Calculated properties

Crystal & Space group & Functional & Result & experiment \\
\hline
rutile HfO2 & P42/mnm & PBE & calculated band-gap energy 3.93 eV & HfO2 (monoclinic, P21/c): band gap = 6.0 eV (approximate) \\
LiLaNi2F8 & I422 & r2SCAN & max. atomic spin moment m$_{s}$ 1.770 μB & - \\